Calculated properties

bcc W(110) on cubic Pd16S7(110) | r2SCAN+rVV10 | work of separation per unit area: 4.28 J/m^2 | minimum interfacial distance: 2.47 Å | work function of W minus that of Pd16S7: 0.182 eV
rhombohedral SrCN2(01-12) on orthorhombic Sb2Se3(100), lattice match 2 | r2SCAN+rVV10 | work of separation per unit area: 0.264 J/m^2 | minimum interfacial distance: 2.43 Å | interface dipole: -0.809 eV